Calculated properties

Within DFT-PBEsol, Ba2UMnS4O2 (I4/mmm, No. 139) is found to have a formation energy from the elements of -2.00 eV atom⁻¹.